DFT results

Task: estimate the BLYP result for orthorhombic RbKMn2Cl6 (Cmmm, orthorhombic).
Answer: magnetic moment per atom 1.0 Bohr magnetons per atom

Q: What does HSE06 hybrid DFT give for monoclinic TiTaO4 (P2/c, monoclinic)?
A: The magnetic moment per atom is 0.2 Bohr magnetons per atom.

Q: What does PBEsol+U give for HfVSn2O8 (Immm)?
A: The magnetic moment per atom is 0.1 Bohr magnetons per atom.

Q: What does HSE12s give for tetragonal Fe2Co (I4/mmm, tetragonal)?
A: The magnetic moment per atom is 2.7 Bohr magnetons per atom.

Task: estimate the PBEsol+SOC result for a (010)-oriented surface of monoclinic GdNbO4 (C2/c, monoclinic) (5.5 Å thin film).
Answer: magnetic moment per atom 1.2 Bohr magnetons per atom

Task: estimate the optPBE-vdW result for a (110)-oriented surface of cubic MnAu2Ga (Fm-3m, cubic) (4.5 Å thin film).
Answer: magnetic moment per atom 1.1 Bohr magnetons per atom

Task: estimate the HSE06 hybrid DFT result for the (110) surface of Hf2MnRh (Fm-3m) (6.7 Å film).
Answer: magnetic moment per atom 0.5 Bohr magnetons per atom

Q: What does r2SCAN meta-GGA give for hexagonal Mn7P4 (P-6m2, hexagonal)?
A: The magnetic moment per atom is 1.7 Bohr magnetons per atom.

Q: What does r2SCAN meta-GGA give for tetragonal CoPt8 (I4/mmm, tetragonal)?
A: The magnetic moment per atom is 0.4 Bohr magnetons per atom.

Task: estimate the GGA-PBEsol result for a (110)-oriented surface of tetragonal Fe6Co (I4/mmm, tetragonal) (5.9 Å thin film).
Answer: magnetic moment per atom 2.5 Bohr magnetons per atom

Q: What does r2SCAN meta-GGA give for rhombohedral Co3Ni2 (R-3m, rhombohedral)?
A: The magnetic moment per atom is 1.4 Bohr magnetons per atom.
Measurements on Co0.6Ni0.4 (alloy, Fm-3m) find a saturation moment per atom of 1.33 μB.

Q: What does HSE06 hybrid DFT give for a (110)-oriented surface of tetragonal Mn4FePtNi4 (P4/m, tetragonal) (14.1 Å thin film) (remark: doubtful: the cells may differ in a second way, such as a distortion that only some of them made, so their differences needn't come from the stated change)?
A: The magnetic moment per atom is 2.3 Bohr magnetons per atom.